First-principles data

double perovskite Rb₂NaInF₆ by r2SCAN meta-GGA → lowest Γ-point phonon frequency excluding acoustic modes (imaginary reported as negative) 45.07 cm⁻¹
Mg2HgZn2Te5 in R3m by DFT (PBEsol) → formation enthalpy -0.49 eV/atom